First-principles data

We ran HSE06 on a N substitutional on O (N_O) in theta-Al₂O₃ (on the O site with 4 Al neighbours at a mean 1.93 Å, net spin 1 μB at charge 0 and 0 μB at charge -1, in a metastable form at charge 0) (remark: such energies were too low in their lab check) and found that its vertical emission energy for recombination of a conduction band electron with the defect in charge state 0 is 2.95 eV, its vertical defect-to-conduction-band transition energy, initial charge -1 is 6.13 eV, its vertical emission energy for radiative hole capture at charge state -1 is 0.45 eV and its vertical absorption energy for exciting a valence band electron to the defect at charge 0 is 3.63 eV.
When a Ba–H defect pair (Ba_Hf–Hᵢ) in m-HfO₂ (net spin 0 μB at charge +1 and 1 μB at charge 0) is calculated with HSE06 (remark: one charge is never the lowest (negative U); such energies were too low in their lab check), the vertical emission energy for recombination of a conduction band electron with the defect in charge state +1 is 0.23 eV.
When a Ga–vacancy defect pair (Ga_Zn–V_In) in GaInO₄Zn [P2/m] (with its cations ordered, on the In site with 6 O neighbours at a mean 2.19 Å, net spin 2 μB at charge 0 and 1 μB at charge -1) is calculated with HSE06 (remark: one charge is never the lowest (negative U); the same atoms are lower as another defect; such energies were too low in their lab check), the vertical emission energy for recombination of a conduction band electron with the defect in charge state 0 is 0.93 eV and the vertical absorption energy for exciting a valence band electron to the defect at charge 0 is 2.09 eV.
We ran HSE06 on Pt on Si's site in 3C-SiC [F-43m] (net spin 2 μB at charge 0 and 3 μB at charge -1) (remark: the spin is unsure; such energies were too low in their lab check) and found that its vertical emission energy for recombination of a conduction band electron with the defect in charge state 0 is 0.19 eV, its vertical defect-to-conduction-band transition energy, initial charge -1 is 0.78 eV, its vertical emission energy for radiative hole capture at charge state -1 is 1.45 eV and its vertical absorption energy for exciting a valence band electron to the defect at charge 0 is 2.04 eV.
We ran HSE06 on a Be–vacancy defect pair (Be_Ga–V_O) in monoclinic Ga₂O₃ (on the Ga site with 4 O neighbours at a mean 1.84 Å and the O site with 3 Ga neighbours at a mean 1.91 Å, net spin 1 μB at charge 0 and 0 μB at charge -1, in a metastable form at charge -1) (remark: one charge is never the lowest (negative U); the host also self-traps holes; such energies were too low in their lab check) and found that its vertical emission energy for radiative hole capture at charge state -1 is 1.87 eV.